| formula | case | functional | remark | result |
|---|---|---|---|---|
| half-monolayer (2×1) phase of O in triply coordinated sites on Mo(110) | C atom (bonded to O and Ru, and to 3 Mo of the surface) of intact adsorbed tricarbonyl(2,3-dimethylbutadiene)ruthenium, coverage 0.89 per nm² | r2SCAN ΔSCF on r2SCAN+rVV10 geometries | not checked against measurements; at best metastable, as a reacted form is lower | C 1s core-level shift (work function of the adsorbate-free surface added) with respect to C bound to O and Ru in gaseous Ru(dmbd)(CO)<sub>3</sub> -3.32 eV; initial-state part of the C 1s shift (relative to C bonded to O and Ru in gaseous Ru(dmbd)(CO)3, after adding the adsorbate-free surface's work function) 0.21 eV; final-state (screening) part of the C 1s shift (relative to C bonded to O and Ru in gaseous Ru(dmbd)(CO)3, after adding the adsorbate-free surface's work function) -3.53 eV |
| clean Ir(111) | C atom (in CH3Al; bonded to 3 H and Al) of reacted AlHMe2 (split into CH3Al (on Ir), H (on Ir) and CH3 (on Ir)), coverage 0.98 per nm² | PBEsol ΔSCF on r2SCAN+rVV10 geometries | not checked against measurements; other products may be lower | core-level C 1s binding-energy shift (relative to C bonded to 3 H and Al in gaseous AlHMe2, after adding the adsorbate-free surface's work function) -0.77 eV |
| amorphous Si3N4 with 4.3 NH2 and 4.3 NH per nm² | C atom (in CH3; bonded to 3 H, and to Si of the surface) of reacted InMe3 (split into C2H6In (on N) and CH3 (on Si)), coverage 0.86 per nm² | r2SCAN ΔSCF on r2SCAN+rVV10 geometries | not checked against measurements; one small patch, and a learned potential made the glass; the surface is metastable, as it has a lower form; other products may be lower | ΔE<sub>B</sub>(C 1s) relative to gas-phase TMIn (C bound to 3 H and In) -1.07 eV; initial-state part of the C 1s shift (relative to C bonded to 3 H and In in gaseous InMe3) -0.35 eV; final-state (screening) part of the C 1s shift (relative to C bonded to 3 H and In in gaseous InMe3) -0.72 eV |
| bare Cu(111) | C atom (bonded to 2 H, C and Al; one of 2 alike) of intact adsorbed AlEt3, coverage 1.14 per nm² | RPBE ΔSCF on r2SCAN+rVV10 geometries | not checked against measurements | core-level C 1s binding-energy shift (relative to C bonded to 2 H, C and Al in gaseous AlEt3, after adding the adsorbate-free surface's work function) -1.62 eV |